Calculated properties

PBEsol (partly with r2SCAN force constants) + T-matrix and Boltzmann transport run on 3C-SiC in F-43m, aluminum in an interstitial position, q = +3, no scattering by free electrons or holes (remark: the same calculation in r2SCAN missed its lab check on dopants that give free carriers; the defect's scattering is probably a little low; may not be converged in the phonon mesh) finished: defect concentration n_d that lowers κ_L by 10% at room temperature = 6.8e+18 per cm³, defect concentration n_d that lowers κ_L by 50% at room temperature = 1.4e+20 per cm³